First-principles data

tetragonal SmSF (001) on cubic KMgF3 (100) / r2SCAN+rVV10 / work of separation per unit area: 0.63 J m⁻² / d_min (film–substrate): 2.64 Å / interface dipole potential step ΔV: -0.23 eV
C15 ZrW2 (100) on cubic MnSe (100) / r2SCAN+rVV10 / d_min (film–substrate): 2.64 Å / interface dipole potential step ΔV: 0.27 eV